Calculated properties

Compound & System & Method & Distance from the F solute to the nearest Ru atom [Å] & Bader charge of the F solute [e] & Voronoi atomic volume of segregated F [Å³] \\
\hline
F at the (10-13)[1-210] symmetric tilt grain boundary of hcp Ru & preferred segregation site, areal solute density 1/0.67 nm⁻² & r2SCAN & 2.07 & -0.70 & 14.5 \\